First-principles data

Within GW (G₀W₀@HSE06), SbTeSe (space group No. 12) is found to have a calculated energy gap of 0.38 eV.
Within r²SCAN+rVV10, monoclinic Rb₃KTh₂Se₆ (space group C2/m) is found to have a calculated energy gap of 2.10 eV.
HgPrCsSe$_3$ (space group No. 63) was studied in HSE06 (remark: 4f levels left out), where its calculated energy gap equals 2.26 eV.
La5IrAg2 (space group Pbam) was studied in r²SCAN, where its calculated energy gap equals 0.00 eV.
Within r²SCAN, Pt$_4$Ti$_3$Mg (space group No. 51) is found to have a calculated energy gap of 0.00 eV.
Within HSE06, Ta$_2$TiO$_6$ (space group No. 12) is found to have a calculated energy gap of 0.71 eV.
Ga4AlSb5 (space group R3m) was studied in GW (G₀W₀@r²SCAN), where its calculated energy gap equals 0.92 eV. Experimentally, Al0.2Ga0.8Sb (alloy, F-43m) has a band gap of 0.94 eV (300 K, cast ingot, p-type 8.6e17 to 2.8e18 cm-3, optical).
Within HSE06, RuK$_2$OF$_4$ (space group No. 55) is found to have a calculated energy gap of 2.68 eV.